Simulation summary

Task: estimate the r²SCAN+rVV10 result for Ba2BN2Br [R-3m].
Answer: nearest-neighbour B–N distance 1.34 Å, nearest-neighbour Ba–N distance 2.66 Å and nearest-neighbour Ba–Br distance 3.45 Å

Task: estimate the r²SCAN result for BaFeIrP2 [I-4m2].
Answer: nearest-neighbour Fe–P distance 2.31 Å, nearest-neighbour Ir–P distance 2.31 Å and nearest-neighbour Ba–P distance 3.40 Å